Simulation summary

We ran HSE06 (partly with r²SCAN force constants) + T-matrix and Boltzmann transport on B in an interstitial position in Si (q = -1, without phonon-carrier scattering) (remark: the same calculation in r2SCAN missed its lab check on dopants that give free carriers; rough, as its electronic state depends on the k-points) and found that its defect density required to reduce the lattice thermal conductivity by 10% at 300 K is 5e+18 cm^-3 and its defect density required to reduce the lattice thermal conductivity by 50% at 300 K is 7.8e+19 cm^-3.